DFT results

| crystal | case | method | remark | nuclear quadrupole coupling constant C_Q of ⁶⁷Zn [MHz] | quadrupolar asymmetry parameter ηQ |
|---|---|---|---|---|---|
| glassy InGaZnO4 | Zn atom (bonded to 4 O; 3.07 Å from the defect) at an O vacancy holding two H (charge +2; as one H on metal and a hydroxyl; the missing O was bonded to 1 In and 2 Ga; nearest metals Ga at 1.9 Å, Ga at 2.1 Å, In at 2.3 Å, Zn at 2.9 Å and Zn at 3.1 Å) | DFT (r2SCAN) | such values missed their lab check; a learned potential made the glass; includes a lasting rearrangement of the glass | -24.7 | 0.62 |